Calculated properties

r2SCAN+U shifted to the HSE06 gap run on manganese(III) oxide (Mn2O3) [P-1] finished: theoretical absorption threshold measured from the band-gap energy = 0.16 eV, energy at which direct absorption first reaches 10 per micrometre = 2.77 eV, absorption coefficient at 589 nm from direct transitions = 0.00 per μm, ideal solar cell efficiency for a 0.5 μm thick absorber with direct absorption only = 8.8 %
r2SCAN+U shifted to the HSE06 gap run on CaCrO3 [P-1] finished: theoretical absorption threshold measured from the band-gap energy = 0.06 eV, energy at which direct absorption first reaches 10 per micrometre = 2.47 eV, absorption coefficient at 589 nm from direct transitions = 0.00 per μm, ideal solar cell efficiency for a 0.5 μm thick absorber with direct absorption only = 13.9 %
r2SCAN+rVV10 shifted to the HSE06 gap run on Hg2BrF3 [C2/m] finished: theoretical absorption threshold measured from the band-gap energy = 0.28 eV, energy at which direct absorption first reaches 10 per micrometre = 3.95 eV, absorption coefficient at 589 nm from direct transitions = 0.00 per μm, ideal solar cell efficiency for a 0.5 μm thick absorber with direct absorption only = 7.4 %
r2SCAN+rVV10 shifted to the HSE06 gap run on NaInGa2I4 [P2/m] finished: theoretical absorption threshold measured from the band-gap energy = 0.22 eV, energy at which direct absorption first reaches 10 per micrometre = 2.65 eV, absorption coefficient at 589 nm from direct transitions = 3.2 per μm, ideal solar cell efficiency for a 0.5 μm thick absorber with direct absorption only = 25.5 %
r2SCAN shifted to the HSE06 gap run on Rb2MnSc2S6 [C2/m] finished: theoretical absorption threshold measured from the band-gap energy = 0.17 eV, energy at which direct absorption first reaches 10 per micrometre = 1.88 eV, absorption coefficient at 589 nm from direct transitions = 9.3 per μm, ideal solar cell efficiency for a 0.5 μm thick absorber with direct absorption only = 28.3 %
r2SCAN+rVV10 shifted to the HSE06 gap run on tin monosulfide (SnS) [P3m1] finished: theoretical absorption threshold measured from the band-gap energy = 1.34 eV, energy at which direct absorption first reaches 10 per micrometre = 2.51 eV, absorption coefficient at 589 nm from direct transitions = 1.2 per μm, ideal solar cell efficiency for a 0.5 μm thick absorber with direct absorption only = 4.7 %
r2SCAN shifted to the HSE06 gap run on Ti2Ru3Sb2 [R3m] finished: theoretical absorption threshold measured from the band-gap energy = 0.33 eV, energy at which direct absorption first reaches 10 per micrometre = 1.78 eV, absorption coefficient at 589 nm from direct transitions = 51 per μm, ideal solar cell efficiency for a 0.5 μm thick absorber with direct absorption only = 23.1 %
r2SCAN+rVV10 shifted to the HSE06 gap run on K2NaAlBi2 [Ibam] finished: theoretical absorption threshold measured from the band-gap energy = 0.10 eV, energy at which direct absorption first reaches 10 per micrometre = 1.79 eV, absorption coefficient at 589 nm from direct transitions = 19 per μm, ideal solar cell efficiency for a 0.5 μm thick absorber with direct absorption only = 29.5 %